* MnPCl8 (space group P42/n): DFT (PBE) magnetic moment 0.40 μB per atom
* CuNaNb₂S₄ (space group P6₃mc): r2SCAN meta-GGA magnetic moment 0.00 μB per atom
* tetragonal LaC2 (space group I4/mmm): r2SCAN meta-GGA magnetic moment 0.00 μB per atom
* Ba₂CrMnO₆ (space group Fm3̄m): r2SCAN+U magnetic moment 0.10 μB per atom
* MnSbTa (space group F4̄3m): r2SCAN meta-GGA magnetic moment 0.33 μB per atom
* CuFeSe₂ (space group P4̄2m): r2SCAN+rVV10 magnetic moment 0.00 μB per atom
* CoMnSb (space group Pnma): r2SCAN meta-GGA magnetic moment 1.67 μB per atom; vs expt.: CoMnSb (Fm-3m superstructure of C1b): saturation moment per atom = 1.27 μB (stoichiometric bulk sample)
* Cu₅O₈Tl₂ (space group Immm): r2SCAN meta-GGA magnetic moment 0.00 μB per atom
* K₃Sb (space group P6₃/m): DFT (PBE) magnetic moment 0.00 μB per atom
* AsCo₄Fe₃ (space group Im3̄m): DFT (PBE) magnetic moment 1.87 μB per atom
* trirutile F₆Fe₂Li (space group P4₂/mnm): DFT (PBE) magnetic moment 0.00 μB per atom
* MnNi₂Rb₂Se₄ (space group Fmmm): r2SCAN+rVV10 magnetic moment 0.00 μB per atom